| Crystal | Space group | Theory | Ordinary refractive index at 589 nm | Real part of the refractive index for E ∥ c at 589 nm |
|---|---|---|---|---|
| HgNp(SO4)2 | P-3m1 | r2SCAN+rVV10 shifted to the HSE06 gap | 1.80 | 2.70 |